We ran OFR2 on monoclinic MoZnS₄ in P2/c and found that its volume is 20.4 Å³ per atom.
When monoclinic ordered In₀.₅Ga₀.₂₅Al₀.₂₅As₀.₇₅P₀.₂₅ in Cm ((001) in-plane biaxial strain of +2%) is calculated with DD-RSH-CAM, the calculated band gap is 1.13 eV.